DFT results

Au4AgCu2 (Pbam), neutral Cu-on-Ag antisite, 28-atom cell; HSE03; near-Fermi-level density of states (DOS, window half-width ≈ 0.4 eV) 0.255 states/eV per atom
Ni3Sb2As2 (P21/c); PET-OMat-S (machine-learned potential); G_VRH 39.79 GPa; Young's modulus E in the Hill approximation 105.5 GPa; ν_VRH 0.326; speed of sound (longitudinal, polycrystalline) 4.463 km s⁻¹; transverse sound velocity v_t of the polycrystalline aggregate 2.266 km s⁻¹; Θ_D (elastic) 291.6 K
InZnAuSc (110) surface (F-43m), 4.7 Å thick film; GGA-PBEsol; surface formation energy 1.0 J/m2
Zr6FeAs2 (P-62m); mBEEF; near-Fermi-level density of states (DOS, window half-width ≈ 0.4 eV) 0.874 states/eV per atom
LiNbO3-type MgTiO3 (R3c); GGA-PBEsol; optical transition energy (median) 6.598 eV; hole eff. mass (directional harmonic avg.) 1.851 m_0
Co2Pt4CuAl (Cm); GGA-PBEsol; near-Fermi-level density of states (DOS, window half-width ≈ 0.2 eV) 1.003 states/eV per atom; spin polarization near the Fermi level -53.39 %; largest local spin magnetic moment μ_spin 1.756 Bohr magnetons
Ag3Ti2 (100) surface (P4/nmm), 6.7 Å thick film; GGA-PBEsol; workfunction 3.9 eV
Cd8S3Se5 (P3m1), neutral Cd vacancy (site 1 of 8), 48-atom cell; GGA-PBEsol (remark: doubtful); total spin moment per cell 0.482 Bohr magnetons; largest local spin magnetic moment μ_spin 0.080 Bohr magnetons